First-principles data

In6NP3Sb2 (space group P3m1, no. 156), -0.8% strain applied along the [1-100] axis / r²SCAN (remark: doubtful: the k-mesh, or the interpolation on it, may be too coarse) / density of states within about 0.4 eV of the Fermi level: 0.073 states/eV per atom
Sn4S6SeTe (space group P3m1, no. 156) / LDA / density of states within about 0.4 eV of the Fermi level: 0.400 states/eV per atom
Ga3Ni3P4Cl4 (space group Imm2, no. 44) / r2SCAN+rVV10 / density of states within about 0.4 eV of the Fermi level: 0.277 states/eV per atom
four-layer hexagonal BaRuO3 / PBEsol (remark: doubtful) / density of states within about 0.4 eV of the Fermi level: 0.599 states/eV per atom